Simulation summary

Q: What does r²SCAN give for CaAcRhZn [Amm2]?
A: The absorption cross section per unit volume of a small sphere in water from 400 to 700 nm is 19 μm²/μm³ and the absorption cross section per unit volume of a small sphere in water from 700 to 1350 nm is 6.1 μm²/μm³.

Q: What does r²SCAN give for intermetallic Hf₃PdAl₃ [Cmcm]?
A: The absorption cross section per unit volume of a small sphere in water from 400 to 700 nm is 17 μm²/μm³ and the absorption cross section per unit volume of a small sphere in water from 700 to 1350 nm is 5.4 μm²/μm³.

Task: estimate the r²SCAN result for intermetallic ZnIn₂Ga [P4/mmm].
Answer: absorption cross section per unit volume of a small sphere in water from 400 to 700 nm 2.6 μm²/μm³ and absorption cross section per unit volume of a small sphere in water from 700 to 1350 nm 0.72 μm²/μm³

Q: What does r²SCAN give for intermetallic LaMg₅Zn₂ [Immm]?
A: The absorption cross section per unit volume of a small sphere in water from 400 to 700 nm is 16 μm²/μm³ and the absorption cross section per unit volume of a small sphere in water from 700 to 1350 nm is 4.0 μm²/μm³.

Task: estimate the r²SCAN result for intermetallic Ca₂Ag₄Zn₃Al [P4̄m2].
Answer: absorption cross section per unit volume of a small sphere in water from 400 to 700 nm 27 μm²/μm³ and absorption cross section per unit volume of a small sphere in water from 700 to 1350 nm 2.2 μm²/μm³

Q: What does r²SCAN give for Ni3Au2Ga2 [R-3m]?
A: The absorption cross section per unit volume of a small sphere in water from 400 to 700 nm is 22 μm²/μm³ and the absorption cross section per unit volume of a small sphere in water from 700 to 1350 nm is 5.4 μm²/μm³.

Q: What does r²SCAN give for BaCu₂As₂ (barium copper arsenide) [I4/mmm]?
A: The absorption cross section per unit volume of a small sphere in water from 400 to 700 nm is 19 μm²/μm³ and the absorption cross section per unit volume of a small sphere in water from 700 to 1350 nm is 15 μm²/μm³.

Task: estimate the r²SCAN result for Ag2SbS3 [Immm].
Answer: absorption cross section per unit volume of a small sphere in water from 400 to 700 nm 10 μm²/μm³ and absorption cross section per unit volume of a small sphere in water from 700 to 1350 nm 9.8 μm²/μm³

Q: What does r2SCAN+rVV10 give for CaY₅As₆ (calcium yttrium arsenide) [C2/m]?
A: The absorption cross section per unit volume of a small sphere in water from 400 to 700 nm is 15 μm²/μm³ and the absorption cross section per unit volume of a small sphere in water from 700 to 1350 nm is 8.4 μm²/μm³.

Task: estimate the r²SCAN result for intermetallic Y₂Rh₄Sn₃ [Cmce].
Answer: absorption cross section per unit volume of a small sphere in water from 400 to 700 nm 18 μm²/μm³ and absorption cross section per unit volume of a small sphere in water from 700 to 1350 nm 5.8 μm²/μm³

Task: estimate the r²SCAN result for intermetallic Pd₅AgGa₃ [P6₃/mcm].
Answer: absorption cross section per unit volume of a small sphere in water from 400 to 700 nm 25 μm²/μm³ and absorption cross section per unit volume of a small sphere in water from 700 to 1350 nm 4.2 μm²/μm³

Q: What does r²SCAN give for Y3ZnGa3Sn2 [P-62m]?
A: The absorption cross section per unit volume of a small sphere in water from 400 to 700 nm is 10 μm²/μm³ and the absorption cross section per unit volume of a small sphere in water from 700 to 1350 nm is 3.3 μm²/μm³.